Calculated properties

crystal & symmetry & theory & result \\
\hline
CsCuZnTiSe4 & Ama2, #40 & HSEsol, of the electrons alone, at long wavelengths & Δn 0.215; refractive index 2.211 \\
NbTc4Si3 & I4/mcm, #140 & r2SCAN meta-GGA & crystallographic density Dx 8.59 g cm⁻³; E_coh 6.15 eV/atom; electronic DOS g(EF) 0.738 per eV per atom \\